When Ca₅As₂O₂ (Ima2, #46) is calculated with r2SCAN, the magnetic moment is 0.00 μB/atom.

When Mg₂Sc₆B₈F (P3̄m1, #164) is calculated with r2SCAN, the magnetic moment is 0.00 μB/atom.

We ran r2SCAN on RuErEuH₆ (F4̄3m, #216) (remark: 4f moments left out) and found that its magnetic moment is 0.81 μB/atom.

We ran r2SCAN on Pt₃K (Pm3̄m, #221) and found that its magnetic moment is 0.00 μB/atom.

When Ni₄MnPr (F4̄3m, #216) is calculated with r2SCAN (remark: 4f moments left out), the magnetic moment is 0.96 μB/atom.

When Ga₂Os₆Hf₅ (I4/mmm, #139) is calculated with r2SCAN, the magnetic moment is 0.00 μB/atom.

We ran r2SCAN on Sc8Zr4Ti8N19 (R-3m) and found that its magnetic moment is 0.00 μB/atom.

When Sr3(AsO4)2 (R-3m) is calculated with r2SCAN+rVV10, the magnetic moment is 0.00 μB/atom.